Simulation summary

At the r²SCAN+rVV10 level, a substitutional F impurity at the Sb site (F(Sb)) in zinc blende GaSb shows a shortest F–Ga separation, defect charge 0 of 2.04 Å, a F dopant offset from the lattice site at q = 0 of 1.15 Å, a shortest F–Ga separation, defect charge -2 of 1.92 Å and a F dopant offset from the lattice site at q = -2 of 1.25 Å.